At the transition-state theory on r2SCAN+rVV10 level, (cyclopentadienyl)tris(dimethylamido)hafnium adsorbed on a full inhibitor layer of trimethoxy(phenyl)silane (bound by SiPh(OMe)3 + H* → SiC8H11O2* + CH4O; 2.5 per nm²), less one molecule per cell, on amorphous HfO2 with 6.7 OH per nm² (1.19 nm² cell, gas at 10 Pa) (remark: not checked against measurements; one patch of a glass that a learned potential made; the reference layer relaxed to a lower form; with estimated vibrations) shows a log10 of the fractional coverage of physisorbed or chemisorbed intact molecules in equilibrium with the gas at 250 °C, not counting reactions of -5.6. At the transition-state theory on optB88-vdW//r2SCAN+rVV10 level, tris(tert-butoxy)(hydroxy)silane adsorbed on a full inhibitor layer of butanethiol (bound by BuSH → C4H9S* + ½ H2; 6.1 per nm²), less one molecule per cell, on bare W(110) (1.48 nm² cell, gas at 10 Pa) (remark: not checked against measurements; the reference layer relaxed to a lower form; with estimated vibrations) shows a log10 of the fractional coverage of physisorbed or chemisorbed intact molecules in equilibrium with the gas at 250 °C, not counting reactions of -6.9. At the transition-state theory on rev-vdW-DF2//r2SCAN+rVV10 level, MoCl5 adsorbed on (0001) surface of β-Si3N4 bearing 6.0 chlorine atoms and 6.0 NH groups per square nanometer (cell footprint 1.50 nm², gas pressure set to 10 Pa) (remark: not checked against measurements) shows a log10 of the fractional coverage of physisorbed or chemisorbed intact molecules in equilibrium with the gas at 250 °C, not counting reactions of -10.2. According to transition-state theory on optB88-vdW//r2SCAN+rVV10, H2 adsorbed on wurtzite CoO(0001) with 5.7 bridging OH per nm² (a model of cobalt's native oxide), carrying the product of Mo(CO)6 → Mo(CO)5* + CO (cell footprint 1.40 nm², gas pressure set to 10 Pa) (remark: not checked against measurements; this method nearly closes the oxide's gap) has a log10 of the fractional coverage of physisorbed or chemisorbed intact molecules in equilibrium with the gas at 250 °C, not counting reactions of -7.7.